Relaxed structures from a DFT study of interstitial C near the interface of SiO2 on 4H-SiC(11-20)

They can include metastable forms and reference structures, such as a clean host or a free molecule. Learned potentials proposed many of the starting structures, and made any amorphous part.

A periodic cell (C161H8O114Si212, charge +2), relaxed in HSE06:
495
Lattice="10.6618 10.0772 0 -10.6618 10.0772 0 0.455 0.5969 26.1351" pbc="T T T"
C 4.447 7.106 0.467
C -2.566 12.182 0.536
C -4.261 9.497 0.612
Si -7.869 10.222 0.621
Si 2.765 10.225 0.634
C -7.852 12.147 0.585
C 2.829 12.132 0.598
C 8.07 12.118 0.573
Si 4.545 5.202 0.657
C -6.121 7.047 0.652
Si -4.325 7.587 0.662
Si -2.562 10.268 0.73
Si 4.569 15.23 0.721
Si 1.013 2.635 0.777
C -4.331 4.539 0.844
C 0.922 4.526 0.79
Si -0.764 5.327 0.789
C -0.671 7.2 0.755
C -9.6 9.51 0.761
C 1.047 9.5 0.776
Si 8.159 10.261 0.762
Si 1.023 12.698 0.765
Si 6.306 12.749 0.816
Si -4.339 12.801 0.765
C 0.931 14.595 0.776
C -4.339 14.706 0.804
Si -0.741 15.413 0.791
C -0.601 17.284 0.757
Si 1.097 7.655 0.92
Si 1.193 17.743 0.894
C 6.511 9.237 1.106
C 6.885 8.113 1.641
Si -1.647 12.787 2.145
Si -1.645 2.708 2.175
C 3.688 4.575 2.211
C -3.413 7.084 2.232
Si -6.935 7.699 2.249
Si 3.724 7.713 2.187
Si -1.646 7.756 2.249
C -6.996 9.607 2.193
C -1.664 9.646 2.242
C 3.665 9.603 2.202
Si -5.219 10.213 2.159
Si 0.105 10.241 2.243
Si -6.968 12.748 2.172
Si 3.681 12.726 2.205
C 3.682 14.607 2.247
Si 0.166 0.187 2.26
C 0.121 2.057 2.279
C -1.647 4.596 2.278
Si -3.423 5.2 2.328
Si 1.903 5.155 2.288
C 7.342 7.108 2.34
C 9.054 9.665 2.281
C -5.204 12.114 2.251
C 0.115 12.128 2.263
C 5.456 12.076 2.315
C -1.642 14.701 2.274
Si -3.422 15.237 2.304
Si 1.91 15.224 2.292
Si -1.427 17.891 2.293
C 1.992 7.027 2.355
Si 5.391 10.224 2.387
C 1.987 17.099 2.377
C 4.615 7.1 3.742
C -4.314 9.61 3.725
C -7.863 12.142 3.733
C -2.532 12.161 3.724
Si 1.018 2.682 3.809
C -4.319 4.559 3.832
C 1.018 4.561 3.82
Si -0.755 5.203 3.813
Si 4.57 5.193 3.771
C -6.055 7.088 3.779
C -0.749 7.104 3.782
Si -4.291 7.721 3.774
Si 1.034 7.71 3.824
C -9.618 9.605 3.787
C 1.017 9.6 3.772
Si -7.846 10.244 3.756
Si 2.777 10.236 3.777
Si -2.545 10.263 3.77
Si 8.144 10.277 3.827
C 2.786 12.123 3.754
C 8.131 12.155 3.75
Si -4.314 12.745 3.784
Si 1.005 12.747 3.804
Si 6.352 12.756 3.832
C 1.017 14.629 3.822
C -4.312 14.659 3.813
Si -0.744 15.271 3.824
Si 4.572 15.267 3.793
C -0.714 17.179 3.83
Si 1.078 17.794 3.85
C 6.354 9.622 3.866
Si 6.322 7.767 3.965
C 0.132 2.056 5.334
Si -1.639 2.693 5.32
C -1.643 4.575 5.337
C 3.691 4.575 5.307
Si 1.912 5.198 5.344
C -3.408 7.099 5.312
C 1.921 7.094 5.344
Si -6.952 7.72 5.32
Si -1.638 7.726 5.323
Si 3.684 7.723 5.316
C -6.968 9.611 5.296
C -1.653 9.619 5.303
C 3.683 9.61 5.309
C 9.027 9.618 5.335
Si -10.513 10.245 5.335
Si -5.196 10.239 5.291
Si 0.125 10.238 5.323
C -5.197 12.137 5.314
C 0.124 12.129 5.33
Si -6.975 12.758 5.294
Si -1.648 12.759 5.303
Si 3.676 12.759 5.314
C 3.685 14.644 5.324
C -1.642 14.652 5.337
Si -3.42 5.204 5.352
C 7.274 7.089 5.368
Si 5.449 10.261 5.39
C 5.456 12.14 5.353
Si -3.415 15.265 5.358
Si 1.915 15.272 5.352
C 1.934 17.168 5.365
Si -1.617 17.812 5.362
C -6.071 7.097 6.845
C 4.588 7.098 6.835
C -4.31 9.613 6.831
Si -7.857 10.243 6.845
Si -2.536 10.244 6.849
C -7.863 12.138 6.83
C -2.537 12.139 6.839
C 2.79 12.134 6.843
Si 1.022 2.684 6.875
C -4.307 4.576 6.877
C 1.026 4.572 6.872
Si -0.749 5.207 6.871
Si 4.579 5.2 6.857
C -0.746 7.102 6.853
Si -4.298 7.724 6.851
Si 1.026 7.723 6.876
Si 6.356 7.727 6.902
C -9.633 9.612 6.863
C 1.015 9.611 6.855
C 6.355 9.612 6.886
Si 2.787 10.242 6.859
Si 8.131 10.251 6.879
C 8.126 12.141 6.851
Si -4.313 12.755 6.863
Si 1.014 12.758 6.874
Si 6.35 12.769 6.887
C -4.309 14.646 6.87
C 1.023 14.646 6.875
Si -0.747 15.279 6.878
Si 4.58 15.28 6.865
C -0.737 17.177 6.873
Si 1.04 17.801 6.888
C 0.128 2.063 8.41
Si -1.645 2.69 8.401
C -1.638 4.576 8.395
C 3.692 4.572 8.386
Si -3.412 5.209 8.408
Si 1.917 5.204 8.41
C -3.407 7.102 8.38
C 1.921 7.1 8.397
C 7.258 7.096 8.403
Si -6.961 7.722 8.383
Si -1.635 7.727 8.393
Si 3.692 7.723 8.383
C -6.974 9.611 8.377
C -1.648 9.616 8.38
C 3.683 9.611 8.385
C 9.02 9.614 8.398
Si -5.2 10.242 8.382
Si 0.125 10.246 8.4
Si 5.457 10.247 8.419
C -5.203 12.136 8.392
C 0.124 12.138 8.408
C 5.457 12.139 8.41
Si -6.979 12.759 8.379
Si -1.65 12.762 8.392
Si 3.679 12.761 8.389
C 3.691 14.648 8.392
C -1.64 14.651 8.395
Si -3.414 15.278 8.41
Si 1.918 15.28 8.413
C 1.926 17.176 8.405
Si -1.63 17.804 8.411
Si 0.134 20.325 8.407
C -4.3 4.575 9.937
C 1.031 4.575 9.942
Si -0.742 5.208 9.928
Si 4.585 5.201 9.929
C -6.065 7.095 9.898
C -0.736 7.102 9.917
C 4.594 7.095 9.897
Si -4.292 7.726 9.918
Si 1.033 7.728 9.935
Si 6.367 7.726 9.935
C -9.646 9.619 9.937
C -4.315 9.615 9.914
C 1.012 9.619 9.932
C 6.348 9.615 9.938
Si -7.869 10.241 9.92
Si -2.54 10.245 9.921
Si 2.787 10.241 9.928
Si 8.124 10.247 9.937
C -7.874 12.133 9.9
C -2.544 12.139 9.922
C 2.785 12.132 9.907
C 8.12 12.141 9.929
Si -4.319 12.76 9.941
C -4.302 14.649 9.935
C 1.03 14.651 9.943
Si -0.743 15.283 9.931
Si 4.587 15.28 9.931
C -0.734 17.177 9.928
Si 1.037 17.805 9.94
Si 1.015 2.688 9.959
Si 1.012 12.764 9.958
Si 6.345 12.766 9.954
C -3.376 7.104 11.437
C 7.284 7.102 11.448
Si -6.954 7.712 11.428
Si 3.704 7.712 11.43
C -6.982 9.601 11.449
C -1.654 9.621 11.448
Si -6.994 12.756 11.434
Si 3.667 12.757 11.44
C 0.111 2.08 11.514
Si -1.658 2.691 11.469
C -1.626 4.578 11.453
C 3.697 4.561 11.456
Si -3.401 5.208 11.468
Si 1.931 5.209 11.479
C 1.932 7.102 11.456
Si -1.608 7.735 11.458
C 3.678 9.602 11.457
C 9.009 9.62 11.46
Si -5.219 10.25 11.452
Si 0.118 10.258 11.476
Si 5.441 10.253 11.47
C -5.219 12.141 11.475
C 5.443 12.143 11.487
C 0.109 12.156 11.511
Si -1.66 12.766 11.463
C 3.697 14.638 11.457
C -1.628 14.654 11.454
Si -3.404 15.282 11.469
Si 1.932 15.286 11.479
C 1.934 17.179 11.457
Si -1.608 17.811 11.468
Si 0.122 20.335 11.482
C -6.004 7.034 12.888
C 4.652 7.035 12.893
Si -4.273 7.74 12.948
C -7.93 12.111 12.907
C 2.731 12.112 12.912
C -4.281 4.571 13.015
C 1.082 4.621 13.046
Si -0.709 5.232 12.967
Si 4.598 5.158 13.002
C -0.705 7.114 12.995
Si 1.074 7.745 13.008
Si 6.384 7.74 12.957
C -4.356 9.63 12.978
C 0.998 9.621 13.004
C 6.305 9.631 12.993
Si -7.895 10.232 12.984
Si -2.579 10.227 12.981
Si 2.763 10.233 12.991
Si 8.084 10.228 12.993
C -2.579 12.124 12.988
C 8.084 12.124 12.993
Si -4.333 12.763 13.032
Si 6.33 12.765 13.043
C -4.284 14.646 13.015
C 1.081 14.698 13.044
Si 4.601 15.236 13
Si -0.71 15.308 12.968
C -0.704 17.19 13.002
Si 1.077 17.821 13.007
C 1.001 19.697 13.009
Si 1.016 2.723 13.07
Si 1.015 12.801 13.065
Si -1.685 2.734 14.438
Si -6.796 7.684 14.383
Si 3.857 7.685 14.388
Si -7.093 12.671 14.428
Si 3.568 12.675 14.433
Si -1.688 12.811 14.435
C -1.623 4.614 14.471
Si -3.373 5.305 14.491
C -3.397 7.165 14.494
C 2.076 7.21 14.522
C 7.263 7.162 14.496
Si -1.638 7.704 14.519
C -6.943 9.525 14.472
C 3.713 9.527 14.483
C -1.676 9.559 14.458
C 8.989 9.557 14.469
Si 0.031 10.222 14.504
Si 10.699 10.215 14.516
C -1.626 14.69 14.47
Si -3.376 15.38 14.492
C 2.085 17.283 14.511
Si -1.639 17.779 14.526
C 0.058 2.037 14.601
C 3.724 4.498 14.578
Si 1.994 5.329 14.593
Si -5.216 10.224 14.566
Si 5.442 10.227 14.58
C -5.306 12.119 14.554
C 0.056 12.119 14.59
C 5.355 12.124 14.568
C 3.724 14.578 14.575
Si 1.995 15.406 14.588
H -2.17 9.935 15.361
H 8.495 9.932 15.373
H -7.788 12.162 15.626
H 2.869 12.169 15.63
O -5.899 7.272 15.719
O 4.755 7.267 15.72
O -4.23 5.014 15.848
O 0.962 5.059 15.818
O -0.958 6.926 15.838
O -7.604 9.484 15.773
O -4.46 9.473 15.818
O 0.559 9.471 15.85
O 3.056 9.481 15.788
O 6.196 9.467 15.828
O -5.184 12.768 15.847
O -4.232 15.088 15.85
O 0.961 15.137 15.811
O -0.962 16.999 15.845
Si -0.642 5.319 15.905
Si 1.78 8.415 15.946
O 5.464 12.779 15.861
Si -0.643 15.393 15.905
Si 1.796 18.479 15.935
O 0.563 19.526 15.859
O 0.319 2.435 15.992
Si -4.366 7.83 15.962
Si 6.287 7.823 15.959
O -2.214 12.423 15.954
O 8.44 12.429 15.954
O 0.326 12.513 15.979
Si -5.671 14.354 15.973
Si 4.987 14.37 15.973
Si -0.998 2.82 16.937
Si -0.986 12.891 16.932
O -1.063 4.438 17.209
O -1.059 14.508 17.207
O 1.651 7.625 17.334
O 1.718 17.648 17.303
O 4.358 4.581 17.412
O -3.729 7.513 17.423
O 6.919 7.492 17.416
O 4.349 14.711 17.403
O -1.041 2.092 18.342
O -1.005 12.161 18.337
Si 1.716 7.798 18.93
Si -3.499 8.149 18.906
Si 7.142 8.128 18.895
Si 4.547 14.335 18.949
Si 1.774 17.849 18.896
O 8.615 8.813 18.968
O -2.051 8.884 18.973
Si -6.124 14.312 18.966
O -4.799 9.089 19.149
O 5.845 9.083 19.127
O -7.309 7.986 19.192
O 3.297 8.028 19.207
O 4.001 12.855 19.195
O 0.672 18.997 19.23
O -6.617 12.822 19.253
O 6.117 14.367 19.313
O 0.628 8.925 19.356
O -4.575 14.412 19.384
O -7.018 10.383 19.609
O 3.663 10.426 19.654
O 1.365 6.466 19.79
Si -6.254 9.011 19.84
Si 4.391 9.029 19.829
O 1.418 16.553 19.804
O 3.671 5.238 19.857
Si -1.367 12.206 19.903
Si 9.284 12.153 19.913
O 3.736 15.334 19.898
Si -0.768 19.246 19.919
Si -0.828 9.226 19.997
O -3.474 7.108 20.135
O 7.119 7.082 20.118
O 1.723 2.018 20.238
Si -7.359 11.795 20.22
Si 3.266 11.852 20.191
O 1.682 12.126 20.202
O -2.915 12.547 20.158
O 7.739 12.499 20.213
O 9.693 10.687 20.4
O -0.984 10.756 20.454
Si 6.87 13.792 20.621
Si 2.407 5.672 20.744
O -0.523 13.3 20.734
Si -3.805 13.785 20.659
O -0.522 3.141 20.765
Si 2.463 15.778 20.776
Si 0.976 2.961 21.308
O -2.908 4.884 21.274
Si 0.967 13.085 21.288
O -2.951 14.967 21.339
O -0.731 18.4 21.299
O 1.668 4.411 21.409
O -0.932 8.434 21.395
O -6.068 8.65 21.405
O 4.589 8.634 21.385
O 1.704 14.511 21.413
Si -3.474 6.362 21.563
Si -3.508 16.456 21.563
O -6.92 11.83 21.772
O 3.669 11.99 21.751
O -4.852 13.33 21.783
O 5.777 13.459 21.751
O 2.993 6.581 21.951
O 3.034 16.681 22
O -4.982 6.378 22.164
O 5.662 6.398 22.218
Si 4.358 7.35 22.325
Si -6.246 7.367 22.366
O 5.923 11.045 22.647
Si 4.985 12.35 22.579
O -2.523 17.155 22.637
O -2.523 6.978 22.718
Si -5.666 12.273 22.66
Si -1.549 18.434 22.671
O 1.031 2.276 22.79
Si -1.67 8.342 22.815
O 8.217 9.701 22.764
O 0.994 12.388 22.767
O -4.751 11.01 23.012
O -2.692 9.538 23.161
Si 7.147 10.582 23.562
O 4.218 7.883 23.849
O -6.268 7.877 23.901
Si -3.466 10.716 23.939
O -0.732 3.559 24.039
O -0.534 8.273 23.977
O -2.542 12.054 23.951
O -6.184 12.948 24.027
O -0.542 18.376 23.953
O 7.855 11.927 24.123
O 4.576 12.869 24.054
O -0.597 13.848 24.102
Si 0.81 3.071 24.174
Si 0.88 13.191 24.156
O 2.265 14.048 24.34
O 2.155 3.997 24.372
O -3.05 14.573 24.447
O -3.112 4.455 24.49
O 6.408 9.633 24.67
Si -2.115 3.162 24.777
Si -1.99 13.328 24.762
Si 3.594 3.641 25.107
Si 3.672 13.682 25.114
O 7.364 7.314 25.244
Si 3.709 8.335 25.287
Si -6.703 8.333 25.369
Si -0.388 8.964 25.417
O -4.187 10.469 25.403
Si -0.384 19.024 25.411
O 4.297 5.063 25.504
Si -2.894 5.715 25.527
O -3.214 7.337 25.495
O -6.801 9.969 25.491
O 3.778 9.973 25.467
O -1.542 10.091 25.544
O 4.349 15.106 25.536
Si -2.901 15.816 25.478
O 0.924 9.96 25.578
O 9.018 9.966 25.605
O 0.787 12.508 25.632
O 0.883 20.059 25.58
O 0.728 2.442 25.672
O -1.281 5.564 25.679
O 2.269 7.721 25.66
H -4.661 12.995 25.728
O -1.301 15.779 25.692
O 2.458 17.824 25.698
Si 6.379 8.487 25.775
H 5.995 12.833 25.807
H 1.891 5.514 26.046
H 1.912 15.586 26.038

A periodic cell (C161H8O114Si212, charge +1, net moment 1 μB), relaxed in HSE06:
495
Lattice="10.6618 10.0772 0 -10.6618 10.0772 0 0.455 0.5969 26.1351" pbc="T T T"
C 4.441 7.065 0.465
C -2.564 12.15 0.541
C -4.268 9.489 0.62
Si -7.879 10.218 0.628
Si 2.78 10.23 0.645
C -7.861 12.14 0.589
C 2.83 12.143 0.611
C 8.075 12.155 0.586
Si 4.534 5.174 0.653
C -6.127 7.05 0.658
Si -4.33 7.584 0.669
Si -2.564 10.247 0.742
Si 4.564 15.238 0.731
Si 1.006 2.634 0.785
C 0.921 4.526 0.791
Si -0.762 5.328 0.794
C -0.656 7.198 0.762
C -9.608 9.51 0.764
C 1.054 9.505 0.779
Si 8.135 10.298 0.779
Si 1.022 12.706 0.773
Si -4.343 12.779 0.767
Si 6.303 12.758 0.84
C 0.909 14.602 0.765
C -4.35 14.671 0.784
Si -0.777 15.423 0.766
C -0.626 17.291 0.758
C -4.337 4.55 0.855
Si 1.115 7.659 0.918
Si 1.166 17.743 0.897
C 6.784 8.067 1.226
C 6.55 9.433 1.247
Si -1.655 12.799 2.142
Si -1.647 2.721 2.18
C 3.684 4.564 2.214
C -3.411 7.088 2.236
Si 3.746 7.714 2.189
C -7.002 9.607 2.198
C -1.659 9.641 2.25
C 3.677 9.612 2.211
Si -5.226 10.212 2.164
Si 0.109 10.245 2.244
Si -6.971 12.744 2.175
Si 3.677 12.745 2.219
Si 0.149 0.183 2.261
C 0.116 2.059 2.286
C -1.647 4.607 2.285
Si -3.424 5.207 2.335
Si 1.906 5.159 2.288
C 7.26 7.204 2.278
Si -6.949 7.702 2.252
Si -1.639 7.754 2.254
C 9.045 9.678 2.289
C -5.208 12.108 2.257
C 0.109 12.133 2.265
C 5.442 12.118 2.344
C 3.666 14.623 2.25
C -1.662 14.71 2.254
Si 1.891 15.234 2.286
Si -3.438 15.327 2.259
Si -1.536 17.889 2.284
C 2.002 7.031 2.355
Si 5.406 10.268 2.417
C 1.973 17.105 2.377
C 4.625 7.11 3.743
C -4.315 9.612 3.727
C -7.867 12.142 3.737
C -2.535 12.165 3.722
Si 1.015 2.685 3.809
C -4.323 4.575 3.842
C 1.017 4.565 3.822
Si -0.754 5.21 3.817
Si 4.577 5.207 3.764
C -6.06 7.096 3.78
C -0.744 7.109 3.788
Si -4.293 7.726 3.775
Si 1.041 7.715 3.821
C -9.625 9.61 3.788
C 1.018 9.605 3.775
Si -7.855 10.246 3.758
Si 2.781 10.239 3.775
Si -2.546 10.269 3.77
Si 8.136 10.284 3.827
C 2.779 12.13 3.761
C 8.126 12.169 3.756
Si -4.314 12.768 3.775
Si 0.999 12.754 3.804
Si 6.347 12.773 3.845
C 1.003 14.637 3.817
C -4.31 14.677 3.788
Si -0.763 15.284 3.804
Si 4.565 15.276 3.794
C -0.741 17.188 3.813
Si 1.048 17.798 3.84
Si 6.374 7.766 3.879
C 6.358 9.634 3.895
Si 0.142 0.172 5.333
C 0.129 2.062 5.337
Si -1.643 2.699 5.319
C -1.645 4.583 5.341
C 3.691 4.581 5.304
Si 1.915 5.205 5.341
C -3.408 7.107 5.315
C 1.925 7.101 5.343
Si -6.962 7.726 5.316
Si -1.637 7.734 5.322
Si 3.697 7.728 5.303
C -6.971 9.617 5.297
C -1.654 9.625 5.304
C 3.682 9.616 5.313
C 9.025 9.626 5.339
Si -5.198 10.249 5.287
Si 0.124 10.244 5.321
C -5.197 12.147 5.309
C 0.12 12.135 5.332
Si -6.975 12.766 5.29
Si -1.652 12.769 5.297
Si 3.672 12.764 5.316
C -1.648 14.658 5.328
C 3.677 14.651 5.325
Si -3.421 15.283 5.338
Si 1.905 15.28 5.344
Si -3.421 5.215 5.355
C 7.264 7.1 5.356
Si 5.45 10.262 5.396
C 5.451 12.147 5.363
C 1.923 17.175 5.357
Si -1.63 17.814 5.351
Si 4.58 5.208 6.849
C -6.075 7.103 6.843
C 4.587 7.104 6.834
Si -4.302 7.732 6.848
C -4.312 9.621 6.831
Si -7.859 10.249 6.843
Si -2.537 10.252 6.846
C -7.864 12.144 6.83
C -2.539 12.145 6.837
C 2.786 12.14 6.847
Si 1.021 2.69 6.872
C -4.31 4.583 6.88
C 1.026 4.579 6.871
Si -0.749 5.214 6.869
C -0.745 7.109 6.854
Si 1.029 7.729 6.871
Si 6.359 7.729 6.882
C -9.635 9.618 6.863
C 1.014 9.617 6.856
C 6.354 9.617 6.896
Si 2.786 10.247 6.856
Si 8.129 10.255 6.877
C 8.123 12.147 6.854
Si -4.315 12.765 6.855
Si 1.01 12.764 6.871
Si 6.347 12.775 6.889
C -4.31 14.654 6.861
C 1.018 14.652 6.873
Si -0.753 15.286 6.866
Si 4.576 15.286 6.862
C -0.741 17.183 6.868
Si 1.034 17.807 6.881
C 0.127 2.069 8.409
Si -1.647 2.695 8.398
C -1.639 4.582 8.395
C 3.692 4.578 8.383
Si -3.414 5.215 8.406
Si 1.918 5.21 8.405
C -3.408 7.109 8.38
C 1.921 7.106 8.396
C 7.255 7.102 8.397
Si -6.964 7.728 8.379
Si -1.635 7.733 8.389
Si 3.694 7.728 8.376
C -6.975 9.616 8.376
C -1.65 9.622 8.38
C 3.682 9.616 8.386
C 9.019 9.62 8.399
Si -5.201 10.249 8.378
Si 0.124 10.251 8.397
Si 5.457 10.251 8.419
C -5.204 12.143 8.389
C 0.122 12.144 8.409
C 5.454 12.145 8.415
Si -6.98 12.766 8.374
Si -1.652 12.768 8.387
Si 3.677 12.766 8.388
C -1.642 14.656 8.39
C 3.688 14.654 8.393
Si -3.416 15.285 8.399
Si 1.914 15.286 8.407
C 1.924 17.181 8.402
Si -1.634 17.808 8.402
Si 0.132 20.33 8.403
C -4.301 4.581 9.938
C 1.031 4.58 9.94
Si -0.743 5.213 9.924
Si 4.586 5.207 9.922
C -6.066 7.1 9.896
C -0.736 7.108 9.916
C 4.594 7.101 9.895
Si -4.293 7.732 9.914
Si 1.033 7.733 9.93
Si 6.367 7.73 9.927
C -9.646 9.624 9.936
C -4.315 9.621 9.913
C 1.011 9.625 9.931
C 6.347 9.62 9.94
Si -7.869 10.246 9.917
Si 2.787 10.246 9.925
Si -2.541 10.251 9.917
Si 8.123 10.251 9.933
C -7.874 12.139 9.898
C -2.545 12.145 9.921
C 2.783 12.138 9.908
C 8.118 12.146 9.93
Si -4.319 12.766 9.935
C -4.302 14.655 9.93
C 1.028 14.656 9.941
Si -0.745 15.288 9.923
Si 4.585 15.285 9.928
C -0.735 17.183 9.924
Si 1.036 17.81 9.934
Si 1.015 2.693 9.954
Si 1.01 12.769 9.955
Si 6.343 12.771 9.952
C -3.376 7.109 11.436
C 7.284 7.106 11.442
Si -6.954 7.716 11.424
Si 3.705 7.717 11.425
C -6.982 9.606 11.448
C -1.655 9.626 11.447
Si -5.219 10.255 11.45
Si -6.994 12.761 11.43
Si 3.666 12.761 11.438
C -1.628 14.659 11.45
C 0.111 2.084 11.511
Si -1.658 2.696 11.465
C -1.626 4.583 11.452
C 3.697 4.566 11.453
Si -3.402 5.213 11.465
Si 1.932 5.214 11.474
C 1.932 7.107 11.453
Si -1.608 7.74 11.454
C 3.677 9.607 11.456
C 9.01 9.625 11.459
Si 0.118 10.263 11.473
Si 5.441 10.257 11.467
C -5.219 12.146 11.473
C 5.442 12.148 11.488
C 0.108 12.161 11.511
Si -1.661 12.772 11.46
C 3.696 14.643 11.458
Si -3.404 15.287 11.462
Si 1.931 15.29 11.475
C 1.934 17.183 11.454
Si -1.608 17.815 11.462
Si 0.122 20.339 11.478
C -6.003 7.038 12.887
C 4.653 7.04 12.889
Si -4.273 7.744 12.946
Si 6.386 7.745 12.948
C -7.928 12.115 12.904
C 2.73 12.116 12.912
C -4.281 4.575 13.014
C 1.083 4.625 13.043
Si -0.708 5.237 12.963
Si 4.599 5.162 12.996
C -0.704 7.119 12.993
Si 1.075 7.749 13.003
C -4.355 9.633 12.977
C 0.997 9.625 13.003
C 6.305 9.635 12.99
Si -7.894 10.236 12.981
Si -2.578 10.232 12.979
Si 2.762 10.238 12.988
Si 8.085 10.232 12.99
C -2.579 12.128 12.986
C 8.084 12.128 12.991
Si -4.332 12.767 13.028
Si 6.331 12.77 13.04
C -4.283 14.65 13.01
C 1.081 14.702 13.042
Si 4.601 15.24 12.999
Si -0.71 15.312 12.963
C -0.702 17.194 12.997
Si 1.078 17.825 13.002
C 1.002 19.701 13.007
Si 1.017 2.727 13.062
Si 1.014 12.805 13.063
Si -1.682 2.738 14.434
Si -6.794 7.687 14.382
Si 3.86 7.69 14.384
Si -7.091 12.675 14.424
Si 3.568 12.68 14.432
Si -1.688 12.814 14.434
C -1.621 4.618 14.468
Si -3.373 5.308 14.488
C -3.396 7.167 14.492
C 2.079 7.213 14.518
C 7.265 7.167 14.487
Si -1.638 7.708 14.515
C -6.941 9.528 14.47
C 3.713 9.531 14.48
C -1.675 9.563 14.457
C 8.991 9.562 14.467
Si 0.032 10.225 14.503
Si 10.701 10.219 14.512
C -1.626 14.693 14.467
Si -3.375 15.384 14.486
C 2.086 17.287 14.508
Si -1.637 17.782 14.52
C 0.061 2.042 14.593
C 3.726 4.502 14.575
Si 1.996 5.333 14.587
Si -5.214 10.226 14.565
Si 5.442 10.232 14.573
C -5.304 12.122 14.551
C 0.056 12.122 14.592
C 5.355 12.128 14.564
C 3.726 14.582 14.578
Si 1.995 15.41 14.586
H -2.17 9.938 15.36
H 8.498 9.936 15.371
H -7.784 12.167 15.624
H 2.872 12.173 15.63
O -5.897 7.275 15.719
O 4.76 7.274 15.716
O -4.228 5.014 15.846
O 0.965 5.067 15.813
O -0.957 6.931 15.836
O -7.603 9.487 15.772
O -4.459 9.474 15.819
O 0.56 9.47 15.849
O 3.056 9.482 15.787
O 6.197 9.476 15.822
O -5.18 12.773 15.843
O -4.231 15.094 15.845
O 0.961 15.14 15.809
O -0.96 17.002 15.841
Si -0.64 5.325 15.899
Si 6.294 7.832 15.947
Si 1.782 8.415 15.943
O 5.467 12.778 15.86
Si -0.644 15.396 15.901
Si 1.798 18.482 15.933
O 0.565 19.529 15.857
O 0.328 2.445 15.979
Si -4.364 7.83 15.962
O -2.217 12.428 15.953
O 8.449 12.433 15.953
O 0.323 12.514 15.983
Si -5.668 14.357 15.969
Si 4.99 14.368 15.976
Si -0.985 2.828 16.928
Si -0.99 12.894 16.934
O -1.058 4.444 17.204
O -1.059 14.512 17.204
O 1.654 7.615 17.327
O 1.728 17.647 17.299
O 4.361 4.581 17.409
O -3.721 7.503 17.42
O 6.945 7.509 17.395
O 4.362 14.696 17.413
O -1.005 2.095 18.329
O -1.017 12.166 18.339
Si 1.741 7.774 18.924
Si -3.479 8.115 18.912
Si 7.157 8.118 18.886
Si 1.786 17.851 18.893
O -2.03 8.847 18.978
O 8.633 8.792 19.003
Si -6.114 14.301 18.961
Si 4.55 14.326 18.963
O 5.868 9.082 19.124
O -7.299 7.989 19.19
O 3.321 8.021 19.178
O -4.773 9.058 19.166
O 4.001 12.851 19.222
O 0.689 19.005 19.217
O -6.695 12.847 19.257
O -4.555 14.317 19.348
O 6.114 14.354 19.343
O 0.648 8.888 19.367
O -6.962 10.389 19.584
O 3.68 10.417 19.635
O 1.412 6.434 19.782
Si -6.234 9.002 19.843
Si 4.409 9.019 19.817
O 1.425 16.557 19.804
Si -1.351 2.087 19.898
O 3.752 5.273 19.866
Si -1.356 12.18 19.913
O 3.739 15.338 19.897
Si -0.74 19.257 19.93
Si -0.809 9.194 20.004
O 7.098 7.023 20.059
O -3.452 7.064 20.134
Si -7.363 11.773 20.225
Si 3.282 11.829 20.211
O 1.699 12.105 20.219
O -2.904 12.493 20.199
O 7.762 12.492 20.178
O 1.709 1.938 20.265
O -0.952 10.729 20.44
O 9.709 10.7 20.388
Si 6.874 13.751 20.635
O -0.496 3.156 20.748
Si 2.461 5.654 20.742
O -0.511 13.277 20.739
Si -3.804 13.74 20.658
Si 2.466 15.776 20.778
Si 0.993 2.937 21.308
O -2.918 4.845 21.3
Si 0.98 13.071 21.296
O -2.959 14.936 21.316
O -0.654 18.461 21.331
O 1.743 4.362 21.37
O -0.923 8.412 21.405
O -6.068 8.645 21.41
O 4.59 8.625 21.371
O 1.709 14.504 21.404
Si -3.494 16.436 21.524
Si -3.467 6.331 21.572
O -6.912 11.794 21.772
O 3.69 11.931 21.77
O -4.868 13.315 21.776
O 5.813 13.348 21.767
O 3.017 6.565 21.962
O 3.039 16.675 22.002
O -4.976 6.376 22.169
O 5.689 6.407 22.204
Si 4.38 7.35 22.33
Si -6.243 7.363 22.376
O -2.45 17.137 22.523
Si 4.993 12.283 22.628
O -2.496 6.93 22.718
Si -5.666 12.253 22.667
Si -1.531 18.44 22.67
O 1.019 2.272 22.796
Si -1.662 8.304 22.825
O 8.196 9.678 22.792
O 5.879 10.954 22.795
O 1.018 12.381 22.774
O -4.73 11.006 23.017
O -2.722 9.467 23.162
Si 7.149 10.52 23.672
O 4.234 7.903 23.842
O -6.274 7.876 23.908
Si -3.456 10.669 23.944
O -2.462 11.952 23.941
O -0.751 3.543 24.042
O -0.524 8.261 23.983
O -6.202 12.925 24.024
O -0.565 18.371 23.978
O 4.57 12.878 24.066
O -0.586 13.817 24.115
Si 0.792 3.062 24.183
O 7.834 11.909 24.165
Si 0.899 13.181 24.167
O 2.271 14.053 24.344
O 2.141 3.985 24.369
O -3.052 14.416 24.424
O -3.118 4.454 24.5
Si -2.129 3.155 24.802
O 6.505 9.54 24.81
Si -1.957 13.232 24.77
O 7.147 7.03 24.896
Si 3.579 3.624 25.108
Si 3.675 13.689 25.131
Si 3.743 8.35 25.293
Si -6.714 8.332 25.379
Si -0.378 8.951 25.427
O -4.188 10.449 25.404
Si -2.944 15.687 25.41
Si -0.395 19.041 25.429
O 4.283 5.043 25.495
Si -2.898 5.714 25.537
O -3.221 7.337 25.497
O -6.807 9.968 25.496
O 3.798 9.986 25.474
O 4.348 15.117 25.54
O 0.919 9.964 25.583
O 9.035 10.007 25.621
O -1.554 10.051 25.559
O 0.805 12.496 25.638
O 0.894 20.055 25.573
O 0.716 2.44 25.681
O -1.284 5.573 25.683
O 2.288 7.743 25.652
Si 6.472 8.225 25.738
H -4.67 12.937 25.745
O -1.351 15.787 25.667
O 2.45 17.823 25.706
H 5.99 12.842 25.833
H 1.89 5.513 26.047
H 1.899 15.589 26.031
